Within r2SCAN+rVV10, CuAu-type CuInTe2 is found to have an elongation of the equilibrium shape of 1, a flatness of the equilibrium shape of 1.36, a mean surface energy of the equilibrium shape of 0.48 J/m², a formation energy of a 5 nm particle of -0.212 eV per atom and a sphericity of the equilibrium shape of 0.91.

hexagonal GeRuSc in P-62m was studied in r2SCAN meta-GGA, where its elongation of the equilibrium shape equals 1, its flatness of the equilibrium shape equals 1.14, its share of the equilibrium shape on its main form of face equals 58 %, its mean surface energy of the equilibrium shape equals 1.914 J/m², its formation energy of a 5 nm particle equals -0.608 eV per atom and its sphericity of the equilibrium shape equals 0.95.